{"formula": "Ti2CN", "sg": "P4/mmm", "case": "neutral C vacancy, 32-atom cell, from the pure elements", "xc": "PET-OMat-S (machine-learned potential)", "E_form [eV]": 0.85}
{"formula": "HfTiZr2O8", "sg": "I-42m", "case": "neutral Hf interstitial, 24-atom cell, from the pure elements", "xc": "DFT-r2SCAN", "remark": "doubtful", "E_form [eV]": 2.87}
{"formula": "SnSi4C", "sg": "P3m1, trigonal", "case": "neutral V_Si defect (next to 3 C and 1 Si), biaxial ε_∥ = -1.6%, (0001) plane in the ordered lattice's basis, cell size 24 atoms, μ_i at pure-element values", "xc": "LAK", "remark": "doubtful: it includes the strain energy of another functional's geometry", "E_form [eV]": -1.09}
{"formula": "NbWS3Te", "sg": "P3m1, trigonal", "case": "neutral W_Nb defect, relative to the pure elements, supercell of 24 atoms", "xc": "rev-vdW-DF2", "remark": "doubtful: it includes the strain energy of another functional's geometry", "E_form [eV]": 0.92}